Calculated properties

[HSE06 on r²SCAN+rVV10 geometries] europium-doped tetragonal Hf0.5Zr0.5O2 (space group P42/nmc) with Eu on 18.8% of its cation sites and compensating vacancies on 4.69% of its O sites, stress-free, one quasi-random Hf13Zr13Eu6O61 cell (remark: not checked against measurements; the polar phase is strongly distorted; a more distorted form of the stress-free polar phase is lower; the tetragonal cell is distorted, and is tetragonal only on average; nearer to cubic than to tetragonal; 4f levels left out): HOMO offset relative to the polar orthorhombic Pca2_1 phase, with levels aligned at the anions = -0.01 eV, E_CBM − E_CBM(polar Pca21 phase), aligned at the anions = 0.24 eV